DFT results

Formula & Symmetry & Method & Remark & KReF₆–KReCl₆ mixing energy (Fm-3m endmembers as reference) [meV atom⁻¹] \\
\hline
KReClF5 & I4mm & r2SCAN & doubtful: the cell and its end members may not have kept one structure & -30.60 \\